Computed values

r2SCAN+rVV10 predicts that t-phase (P42/nmc) Hf0.5Zr0.5O2 with Gd and Ga dopants on 6.25% and 6.25% of the cation sites and compensating vacancies on 3.12% of the O sublattice (σ = 0, single SQS configuration, Hf14Zr14Gd2Ga2O62) has an ECN of Ga of 4.1, an average bond length of Ga of 1.891 Å, an ECN of O of 3.3 and an average bond length of O of 2.134 Å.